Simulation summary

Calculations on the ionizing collision of an electron with a free PHCl2 molecule producing PCl2 + H⁺ + 2e with r2SCAN-D4//ωB97X-D3(BJ) (remark: not checked against measurements) yield a thermochemical threshold energy at 0 K of 16.49 eV.

Calculations on a 2-atom Pd cluster on bare θ-TaN(0001), ending in Ta (lowest form found, unreacted with the surface) with DFT-PBEsol (remark: the same calculation in r2SCAN+rVV10 missed its lab check) yield a binding energy per atom against isolated adatoms (positive if bound) of 0.00 eV, an energy to detach one atom as an isolated adatom of 0.00 eV, an energy per atom relative to the bulk metal of -0.98 eV and a binding energy per atom against free atoms (positive if bound) of 5.42 eV.

With harmonic transition-state theory on RPBE//rev-vdW-DF2, we obtain for the reaction MoCl5* + Si* → MoCl4* + SiCl* on Si-terminated tetragonal MoSi2(112) precovered with 16.9 Si per nm² (slab area 1.24 × 10⁻¹⁴ cm² per cell) (remark: the surface itself rearranges; the layer rearranges into a lower form than its reference; the layer has a lower arrangement that the search missed; may be too fast, as any rise to the separated fragments isn't counted) a log10 of the forward rate constant in s⁻¹ (200 °C, per site at unit coverages) of 0.6, a log10 of the forward rate constant in s⁻¹ (300 °C, per site at unit coverages) of 2.7 and a log10 of the forward rate constant in s⁻¹ (400 °C, per site at unit coverages) of 4.2.

With DFT-PBEsol, we obtain for the band of the scissor of BH2 bonded to Ge and Si (one mode per cell) at the reacting site after the step B2H6(g) → BH3* + BH3(g) (at the two atoms of one dimer (bare Si and bare Ge)) on otherwise H-terminated Si(001)-2×1 (computational cell 2.4 nm² in area) (remark: the product may have lower forms) a harmonic wavenumber of 1011 cm-1.

Calculations on the reaction Ru(cod)* + O* → Ru* + cyclo[CH(O)CH2CH2CHCHCH2CH2CH]* on Ru(0001) (cod: 1,5-cyclooctadiene) with r2SCAN+rVV10//rev-vdW-DF2 (remark: this method puts whole depositions too far uphill) yield a reaction energy (each species adsorbed separately) of 0.84 eV.

Calculations on interstitial O in α-quartz SiO2 (space group P3221) (charge -2, C1 symmetry, atom: the defect's O, with 2 Si as neighbours) with DFT (r2SCAN) yield an on-site force constant (stiffest axis, with all other atoms held) of 32.6 eV/Å², an on-site force constant (middle axis, with all other atoms held) of 27.2 eV/Å² and an on-site force constant (softest axis, with all other atoms held) of 5.79 eV/Å².

With r2SCAN + Boltzmann transport with electron-phonon scattering, we obtain for fluorite-type scandium(II) hydride (remark: this method missed its lab check on Hall coefficients for a constant mean free path) an ordinary weak-field Hall coefficient at 295 K (negative if electron-like) of 0.122 ×10⁻¹⁰ m³/C and a phonon-limited Hall mobility at 295 K of 0.83 cm²/(V s).

With HSE06 on r2SCAN+rVV10 geometries, we obtain for Ga-doped polar orthorhombic Hf0.5Zr0.5O2 (Pca2₁) with Ga on 6.25% of cation sites and charge-compensating vacancies on 1.56% of O sites ((111)-oriented film at +2% epitaxial strain, biaxial, one Hf15Zr15Ga2O63 special quasirandom structure, uniform switching in which polar layers become spacers and vice versa) a theoretical band gap (at the transition state) of 5.29 eV.

Calculations on an In atom (bonded to 5 O at 2.05 to 2.20 Å) in amorphous In2O3 (non-defective cell, melt-quench realization 3) with r2SCAN with semicore states (remark: such values missed their lab check, which had only other elements; a learned potential made the glass) yield a quadrupole coupling C_Q of ¹¹⁵In of -203 MHz.

With RPBE, we obtain for O migration by the interstitial mechanism in Ni (space group Fm-3m) (path: the lowest for long-range travel) (remark: a rival form or path lies close; this method missed its lab check) a migration barrier at a hydrostatic volume change of -1.5% of 0.558 eV, a migration barrier at a hydrostatic volume change of +1.5% of 0.565 eV, a migration barrier at -2% biaxial strain in the (111) plane in the most favourable orientation of 0.472 eV, a migration barrier at +2% biaxial strain in the (111) plane in the most favourable orientation of 0.409 eV, a migration barrier at -1% strain under uniaxial stress along [100] in the most favourable orientation of 0.555 eV and a migration barrier at +1% strain under uniaxial stress along [100] in the most favourable orientation of 0.557 eV.

Calculations on interstitial H next to interstitial H in MgO (space group Fm-3m) (charge +1, spin 1/2, about D2h symmetry, nucleus: Mg with 6 O at 2.03 to 2.14 Å, 2.03 Å from the atom with the most spin, mean of 4 alike) with PBEsol on HSE06 geometries (remark: this charge is never the stable one; the isotropic part lacks core polarization) yield an isotropic ²⁵Mg hyperfine coupling a of -2.96 MHz and an axial ²⁵Mg hyperfine coupling b (A∥ = a + 2b) of -0.34 MHz.

With hybrid DFT (HSE06), we obtain for interstitial H near SiO2 on the (0001) and (000-1) faces of 4H-SiC (0.3 Å into the amorphous SiO2 from interface 2, the C face, (000-1), of 4H-SiC against SiO2, bonded to 1 C + 1 Si at charge +1, bonded to 1 Si at charge -1, Fermi level at the VBM of 4H-SiC, against H2 molecules) (remark: one site in one model; not converged with the cell's size; its depth differs with its charge; not checked against measurements) a formation energy (charge -1) of 3.95 eV.